First-principles data

tetragonal Co₄Ti₄Ge₇ (I4/mmm), (110) slab, slab: large / DFT-r2SCAN / OH adsorption energy (r2SCAN): -0.79 eV